First-principles data

optB88-vdW predicts that the (110) γ-CuI surface [F-43m] (film thickness 6.3 Å) has a γ_surf of 0.26 J/m2.